Computed values

Calculations on Ba2MnO8P2 (space group C2/m) (-0.8% biaxial strain in the (001) plane) with HISS yield a m_h* (harmonic average over directions) of 1.765 m_0, a largest atomic spin magnetic moment of 4.365 Bohr magnetons, an energy relative to the unstrained structure of 1.034 meV atom⁻¹ and a mean biaxial stress (tension positive) of -1.282 GPa.